| crystal | space group | functional | result |
|---|---|---|---|
| Al3Hf5N | P6_3/mcm | r2SCAN | electronic density of states at the Fermi level N(E_F) 0.56 per eV per atom |
| Cr2Nb4C3P3 | C2/c | r2SCAN | closest Cr–C contact distance 2.15 Å; closest Nb–C contact distance 2.18 Å; closest Cr–P contact distance 2.42 Å |
| Be2SrF6 | C2/c | r2SCAN shifted to the HSE06 gap | optical absorption edge at 1 μm⁻¹ (direct transitions only) 9.88 eV; computed absorption edge offset above E_g 0.23 eV; optical absorption edge at 10 μm⁻¹ (direct transitions only) 10.97 eV; optical absorption coefficient for vertical transitions at a wavelength of 589 nm 0.00 per μm; ideal solar cell efficiency η (thickness L = 0.5 μm, direct absorption) 0.0 % |
| Ca2Pd5SnGe2 | P4/mbm | r2SCAN | CIE 1976 lightness 78; colour parameter a* 5; yellowness (b*) 8; CIELAB chroma C* 10 |
| TmCaCsCl6 | P312 | r2SCAN+rVV10 | Cs 5p orbital occupancy per atom 6.0; VBM-referenced center of mass of the occupied Cs 5p partial DOS -5.37 eV; Tm 5d orbital occupancy per atom 1.7; Cl 3p orbital occupancy per atom 5.6; VBM-referenced center of mass of the occupied Cl 3p partial DOS -0.81 eV |
| ZrCl2 | P-1 | r2SCAN+rVV10 | computed minimum direct band gap 0.61 eV |
| Sn3AgSr2 | Cm | r2SCAN | plasma frequency 3.04 eV; r.m.s. Fermi speed 4.64 ×10⁵ m/s; ρ_0 × λ 26.6 ×10⁻¹⁶ Ω m²; lowest plasma frequency ω_p 1.98 eV; ħω_p (max) 3.69 eV; product of bulk resistivity and mean free path (ρ_0λ) along the optimal axis 19.7 ×10⁻¹⁶ Ω m² |
| Zn6HfSc | Amm2 | r2SCAN | average atomic basin volume of scandium from Bader analysis 11.4 Å3; average atomic basin volume of hafnium from Bader analysis 15.6 Å3; average atomic basin volume of zinc from Bader analysis 16.7 Å3 |
| AlHgCsF6 | Imma | r2SCAN | incompressibility 42 GPa |
| Na2Tl3GaBr6 | C2/m | r2SCAN with spin–orbit coupling | E_g (r2SCAN+SOC) 2.14 eV |
| Tl3I2Br | Immm | r2SCAN+rVV10 | enthalpy of formation -0.77 eV/atom |
| InCe2 | P6_3/mmc | r2SCAN | cerium 5d density of states at the Fermi energy per eV per cerium atom 0.35; cerium 4f density of states at the Fermi energy per eV per cerium atom 0.60; indium 5s density of states at the Fermi energy per eV per indium atom 0.010; indium 5p density of states at the Fermi energy per eV per indium atom 0.23 |
| TlInSiF6 | P3m1 | r2SCAN shifted to the HSE06 gap with spin–orbit coupling | optical absorption edge at 1 μm⁻¹ (direct transitions only) 4.66 eV; computed absorption edge offset above E_g 0.04 eV; optical absorption edge at 10 μm⁻¹ (direct transitions only) 4.81 eV; optical absorption coefficient for vertical transitions at a wavelength of 589 nm 0.00 per μm; ideal solar cell efficiency η (thickness L = 0.5 μm, direct absorption) 0.0 % |
| Ru3Ba2O8 | C2/m | r2SCAN | average atomic basin volume of barium from Bader analysis 25.5 Å3; average atomic basin volume of ruthenium from Bader analysis 11.7 Å3; average atomic basin volume of oxygen from Bader analysis 13.5 Å3 |
| C16H28Cl2N4NiO8 | P-1 | r2SCAN+rVV10 | C 2p orbital occupancy per atom 2.8; VBM-referenced center of mass of the occupied C 2p partial DOS -5.53 eV; O 2p orbital occupancy per atom 4.7; VBM-referenced center of mass of the occupied O 2p partial DOS -3.90 eV; Cl 3p orbital occupancy per atom 1.4; VBM-referenced center of mass of the occupied Cl 3p partial DOS -8.47 eV |
| La2Zn3Ga4Al | P-4m2 | r2SCAN | elastic shear modulus 46.0 GPa; Young's modulus E 116 GPa; Poisson's ratio ν 0.26; D_calc 6.59 g/cm^3; bulk modulus (K) 79.6 GPa; A^U 0.42 |